Computed values

| crystal | symmetry | method | modulus of elasticity in shear [GPa] | modulus of elasticity in tension [GPa] |
|---|---|---|---|---|
| MnCo2CuAl4 | Cmmm | r2SCAN | 85 | 208 |
| tetragonal BeAl2SiN4 | I-4, no. 82 | r2SCAN | 152 | 372 |
| orthorhombic TiNbAs | Pnma, no. 62 | r2SCAN | 89 | 227 |
| triclinic yttrium metaborate | P-1, no. 2 | r2SCAN+rVV10 | 58 | 153 |
| cubic LaMgCu4 | F-43m, no. 216 | r2SCAN | 34 | 91 |
| triclinic Mn6Fe2W3O18 | P1, no. 1 | r2SCAN+U | 55 | 145 |
| Rb12GaGe4TaS18 | Cm | r2SCAN+rVV10 | 8 | 20 |
| rhombohedral Ta6ReCo6 | R-3m, no. 166 | r2SCAN | 109 | 279 |
| ramsdellite manganese dioxide | Pnma, no. 62 | r2SCAN | 87 | 220 |
| hexagonal FeMoCl6 | P-62m, no. 189 | r2SCAN+U+rVV10 | 6 | 17 |
| monoclinic Li2FeP4O12 | Pc, no. 7 | r2SCAN+U | 35 | 88 |
| InS | Pnnm | r2SCAN | 19 | 47 |
| Mg10Mn2V3O15 | Cm | r2SCAN+U | 117 | 286 |
| cubic Ti4CN3 | Pm-3m, no. 221 | r2SCAN | 211 | 509 |
| orthorhombic LiNi5CoO8 | Immm, no. 71 | r2SCAN+U | 95 | 242 |
| rhombohedral Cu3FeRh4O9 | R3m, no. 160 | r2SCAN+U | 50 | 139 |
| tetragonal CuScGaPN4 | I-4, no. 82 | r2SCAN | 68 | 181 |
| hexagonal HgP2 | P6_3/mmc, no. 194 | r2SCAN+rVV10 | 19 | 47 |
| hexagonal HoRh3B2 | P6/mmm, no. 191 | r2SCAN | 115 | 295 |
| orthorhombic LiBe2BO4 | Pmn2_1, no. 31 | r2SCAN | 141 | 342 |
| tetragonal Nb4Fe4Ge3Si4 | I4/mmm, no. 139 | r2SCAN | 108 | 270 |
| triclinic strontium peroxide | P1, no. 1 | r2SCAN | 33 | 85 |
| Ca2(CN2)Cl2 | C2/m | r2SCAN | 25 | 64 |
| orthorhombic Hf2Mn4Al3C3 | Cmcm, no. 63 | r2SCAN | 122 | 280 |